Q: What does r2SCAN+rVV10 give for the (100) surface plane of In₂ZnLaMg (I-4m2) (thickness t = 9.0 Å)?
A: The work function is 3.3 eV.

Task: estimate the DFT-PBEsol result for the (110) surface plane of Mo₃Ta₃C₄ (P4mm) (thickness t = 8.8 Å).
Answer: work function 4.0 eV

Q: What does SOGGA give for a Bi-for-Sb substitution (Bi_Sb) (site 1 of 2) in Y₈Sb₃Te₄ (C2/m) (1-in-6 replacement) (remark: doubtful: it includes the strain energy of another functional's geometry)?
A: The substitution energy is 0.6 eV.

Task: estimate the PET-OMat-S (machine-learned potential) result for the neutral Pt vacancy (V_Pt) (site 1 of 4) in Sn₂Pt₉Mn (P4/mmm) (24-atom supercell, referenced to the pure elements).
Answer: formation energy 1.8 eV

Q: What does r2SCAN+SOC give for Li substituting for Cu (site 1 of 2) in AuCu3 (I4/mmm) (1 in 24)?
A: The density of states within about 0.4 eV of the Fermi level is 0.287 states/eV per atom.

Task: estimate the DFT-r2SCAN result for the (110) surface plane of Zn₄AgLa₅ (P4/mmm) (thickness t = 10.5 Å).
Answer: mean distance to the nearest neighbour 3.133 Å, distance between the film's outermost nuclei 8.096 Å and shortest distance between two atoms 3.077 Å

Q: What does DFT-HSE06 give for the (100) surface of MgHgSe2 (Pna21) (11.1 Å film)?
A: The ionization energy is 6.3 eV.

Q: What does vdW-DF2 give for As substituting for Se in AgIn5S4Se4 (P-42m) (1 in 8) (remark: doubtful: the k-mesh, or the interpolation on it, may be too coarse)?
A: The net spin moment of the cell is 0.286 μB and the largest spin moment on one atom is 0.069 μB.

Task: estimate the DFT-r2SCAN result for a La-for-Zr substitution (La_Zr) in Zr₂Al₄C₅ (R-3m) (1-in-8 replacement).
Answer: density of states within about 0.4 eV of the Fermi level 0.185 states/eV per atom

Task: estimate the DFT-PBEsol result for the (11-20) surface plane of AlB2-type gadolinium diboride (thickness t = 8.2 Å).
Answer: surface energy 2.0 J/m²

Task: estimate the r2SCAN+rVV10 result for a neutral Sn interstitial (Snᵢ) in SnSi₂ (P2/m) (24-atom host supercell, Si-rich regime) (remark: doubtful: it includes the strain energy of another functional's geometry).
Answer: formation energy 2.4 eV

Q: What does DFT-PBEsol give for Ga₃AlMg₂O₈ (R-3m)?
A: The longitudinal speed of sound in a polycrystal is 7.779 km/s, the transverse speed of sound in a polycrystal is 4.149 km/s and the elastic Debye temperature is 636.0 K.

Q: What does DFT-PBEsol give for Sr₃As₂ (tristrontium diarsenide) (P-3m1)?
A: The hole mass (harmonic mean over directions) is 0.256 m_e.

Task: estimate the DFT-HSE06 result for the (11-20) surface of LaZnAsN (R3m) (4.0 Å film).
Answer: work function 4.2 eV

Q: What does SevenNet-0 (machine-learned potential) give for PdIrTa₁₀ (P-1)?
A: The bulk modulus is 205 GPa.

Q: What does r2SCAN+SOC give for a neutral W-on-Nb antisite (W_Nb) in W₂Nb (P-3m1) (36-atom host supercell, Nb-rich regime) (remark: doubtful: it includes the strain energy of another functional's geometry)?
A: The formation energy is 0.1 eV.

Q: What does DFT-r2SCAN give for a neutral O vacancy (site 3 of 3) in CdZn5O6 (P31m) (36-atom cell, from the pure elements)?
A: The formation energy is 3.8 eV.

Q: What does DFT-r2SCAN give for a Cu-for-Zn substitution (Cu_Zn) in ZnNaRbS₂ (C2/c) (1-in-6 replacement)?
A: The net spin moment of the cell is 1 μB and the largest spin moment on one atom is 0.428 μB.

Task: estimate the rev-vdW-DF2 result for the neutral P vacancy (V_P) in Ca₃As₂P (P-62m) (cell size N_atoms = 36).
Answer: theoretical gap between filled and empty levels 0.000 eV

Q: What does PET-MAD-S 1.6+D3(BJ) (machine-learned potential) give for SnHf₂S₄Se₂ (Cm)?
A: The volume is 24 Å³ per atom.

Task: estimate the DFT (LDA) result for Se substituting for Mg in NiAs-type MgTe (P63/mmc) (1 in 24).
Answer: theoretical widest gap near the Fermi level 0.494 eV and theoretical gap between filled and empty levels 0.494 eV
Measurements on undoped MgTe (zincblende, F-43m) find a band gap of 3.4 eV (direct, low temperature).

Q: What does DFT-PBEsol give for the neutral Ta vacancy (V_Ta) in Rh₉MoTa₂ (P4/mmm) (48-atom supercell, referenced to the pure elements)?
A: The formation energy is 4.3 eV.

Q: What does DD-r2SCANH give for an Au-for-Ga substitution (Au_Ga) in Ga₂Se₂Te (I4₁md) (1-in-16 replacement)?
A: The theoretical widest gap near the Fermi level is 1.940 eV.

Q: What does optPBE-vdW give for Ba2MoW5Se6 (Pm)?
A: The formation energy is -0.7 eV per atom.

Q: What does PET-OMAD-S (machine-learned potential) give for the (010) surface of BaPtZn3 (Cmc21) (12.0 Å film)?
A: The surface energy is 0.6 J/m².

Q: What does DFT-r2SCAN give for CoCuAl3 (R3m) (remark: doubtful)?
A: The bulk modulus is 115 GPa.

Q: What does DFT-HSE06 give for a Sc-for-Ta substitution (Sc_Ta) (next to 5 Ta and 3 W) in W₃Ta₄ (R-3m) (1-in-16 replacement)?
A: The density of states within about 0.4 eV of the Fermi level is 0.673 states/eV per atom.

Task: estimate the DD-RSH-CAM+SOC result for 2H-silver aluminium oxide.
Answer: theoretical widest gap near the Fermi level 3.666 eV and theoretical gap between filled and empty levels 3.666 eV
In experiments on AgAlO2 (orthorhombic β, Pna21), the band gap is 2.95 eV.

Task: estimate the DFT-r2SCAN result for the (101) surface plane of In₂Ir (I4/mcm) (thickness t = 4.3 Å).
Answer: work function 4.1 eV

Task: estimate the DFT-PBEsol result for a Sr-for-Ba substitution (Sr_Ba) in Zn₂Ba (Imma) (1-in-8 replacement).
Answer: density of states within about 0.4 eV of the Fermi level 0.666 states/eV per atom

Task: estimate the DFT-r2SCAN result for the (001) surface plane of PbBa₂ (Pnma) (thickness t = 5.3 Å).
Answer: theoretical band gap 0.0 eV

Task: estimate the DFT-r2SCAN result for a neutral Li interstitial (Liᵢ) in AgNCO (R3m) (cell size N_atoms = 32).
Answer: theoretical widest gap near the Fermi level 1.159 eV and theoretical gap between filled and empty levels 0.000 eV